| Crystal | Symmetry | Functional | Remark | Bulk modulus [GPa] |
|---|---|---|---|---|
| AgCo2NiF8 | Cmmm | SevenNet-0 (machine-learned potential) | not the ground state | 86 |